With DFT-HSE06, we obtain for PbZnSSe in P2/m a density of states within about 0.2 eV of the Fermi level of 0.128 states/eV per atom. Calculations on intermetallic BaRu₂Ga₅ in Immm with N12 yield a density of states within about 0.2 eV of the Fermi level of 0.578 states/eV per atom. With DFT-r2SCAN, we obtain for intermetallic Ir₈Ni in I4/mmm a density of states within about 0.2 eV of the Fermi level of 1.073 states/eV per atom. Calculations on Ta5AlC2 in P-6m2 with MVS yield a density of states within about 0.2 eV of the Fermi level of 0.416 states/eV per atom. Calculations on rocksalt CrC (ε_biax = -3% in the (001) plane, all other strains zero) with DFT-PBEsol yield a density of states within about 0.2 eV of the Fermi level of 0.964 states/eV per atom, a mean Fermi velocity of 3.380 10⁵ m/s, a largest spin moment on one atom of 0.003 μB, an energy relative to the unstrained cell of 38.72 meV/atom and a mean in-plane stress, positive in tension of -29.25 GPa. Calculations on intermetallic AgCuZn₄ in C2/m (ε_biax = -4.5% in the (100) plane, all other strains zero) with DFT-HSE06 (remark: doubtful: it relaxed to a cell whose proportions differ from the given one's by over 8%) yield a density of states within about 0.2 eV of the Fermi level of 0.173 states/eV per atom, an energy relative to the unstrained cell of 42.89 meV/atom and a mean in-plane stress, positive in tension of -11.71 GPa. With DFT (LDA), we obtain for intermetallic Sc₃Ga in Pm3̄m a density of states within about 0.2 eV of the Fermi level of 1.450 states/eV per atom and a mean Fermi velocity of 2.125 10⁵ m/s. With OFR2, we obtain for LaCo2B2 in I4/mmm (on the lattice of LaTi2B2) a density of states within about 0.2 eV of the Fermi level of 0.867 states/eV per atom. With DFT-HSE06, we obtain for intermetallic Mn₂Fe₃Pd₂Ni₃ in P4/mmm (in the unit cell of Mn₂Fe₃Co₂Ni₃) a density of states within about 0.2 eV of the Fermi level of 0.319 states/eV per atom, a spin polarisation near the Fermi level of -38.48 % and a largest spin moment on one atom of 3.750 μB. With AM05, we obtain for Sr2WAgO6 in C2/m (+3.6% uniaxial strain along [001], other dimensions held) a density of states within about 0.2 eV of the Fermi level of 0.357 states/eV per atom. Calculations on ZrMg2Ga in I4/mmm with OFR2 yield a density of states within about 0.2 eV of the Fermi level of 0.954 states/eV per atom and a mean Fermi velocity of 3.208 10⁵ m/s. With DFT-HSE06, we obtain for Ta₅VRhSb (tantalum vanadium rhodium antimonide) in Pmm2 a density of states within about 0.2 eV of the Fermi level of 0.596 states/eV per atom, a spin polarisation near the Fermi level of 9.53 % and a largest spin moment on one atom of 1.640 μB. With PBEsol+SOC, we obtain for CsCl-type PuSe a density of states within about 0.2 eV of the Fermi level of 1.895 states/eV per atom, a largest spin moment on one atom of 5.234 μB and a largest orbital moment on one atom, in size of 2.200 μB. Calculations on Y2ZrP3 in P-3m1 with WC yield a density of states within about 0.2 eV of the Fermi level of 0.289 states/eV per atom. Calculations on intermetallic Nb₂Ru₃IrCo₂ in Pmm2 (under 15 GPa) with SCAN yield a density of states within about 0.2 eV of the Fermi level of 0.827 states/eV per atom. With optB88-vdW, we obtain for NiTe (nickel telluride) in I4/m a density of states within about 0.2 eV of the Fermi level of 0.684 states/eV per atom. With OFR2, we obtain for Nb5W4 in I4/mmm (-1.5% biaxial strain in the (001) plane) a density of states within about 0.2 eV of the Fermi level of 0.753 states/eV per atom, an energy relative to the unstrained cell of 9.383 meV/atom and a mean in-plane stress, positive in tension of -5.607 GPa. With DFT-PBEsol, we obtain for intermetallic Ir₃Ag₄Cu in P2/m a density of states within about 0.2 eV of the Fermi level of 1.038 states/eV per atom. With DFT (LDA), we obtain for La₂PdCuO₆ (lanthanum palladium copper oxide) in R3̄ ((0001)-plane biaxial strain: +3%) a density of states within about 0.2 eV of the Fermi level of 0.574 states/eV per atom. Calculations on Ta2Co3Cu in R-3m with LAK yield a density of states within about 0.2 eV of the Fermi level of 0.708 states/eV per atom. With DFT-r2SCAN, we obtain for intermetallic V₆Ni₃Pt in Amm2 (under 4 GPa) a density of states within about 0.2 eV of the Fermi level of 0.907 states/eV per atom. Calculations on CdNbF₆ (cadmium niobium fluoride) in Fm3̄m with WC (remark: doubtful: the average over energy may be far from the value at the Fermi level itself, and can even change the other way) yield a density of states within about 0.2 eV of the Fermi level of 1.956 states/eV per atom. With WC, we obtain for Fe in Fm-3m a density of states within about 0.2 eV of the Fermi level of 1.606 states/eV per atom, a mean Fermi velocity of 3.787 10⁵ m/s and a spin polarisation near the Fermi level of -9.12 %. With rVV10, we obtain for VO₂ (vanadium oxide) in Fmm2 a density of states within about 0.2 eV of the Fermi level of 0.547 states/eV per atom, a mean Fermi velocity of 1.628 10⁵ m/s, a spin polarisation near the Fermi level of -69.87 % and a largest spin moment on one atom of 0.583 μB.